Crystal, System, Method, Remark, Most stable charge state over the full EF range of the a-InGaZnO₄ bandgap [e]
Sn on Ga's site with added H near the interface of amorphous Al2O3 on amorphous InGaZnO4, 6.9 Å into the amorphous InGaZnO4 from interface 1, HSE06 hybrid DFT, one site in one model; shallow levels aren't counted; includes a wider rearrangement of the stack, 2
V_O+H+F near the interface of amorphous SiO₂ on amorphous InGaZnO₄, at a depth of 5.6 Å in amorphous SiO₂ from interface 1, HSE06 hybrid DFT, one site in one model; shallow levels aren't counted, 2
substitutional Al on an Ga site with added H near the amorphous HfO₂/amorphous InGaZnO₄ interface, at a depth of 6.4 Å in amorphous InGaZnO₄ from interface 1, r2SCAN meta-GGA, one site in one model; shallow levels aren't counted, 1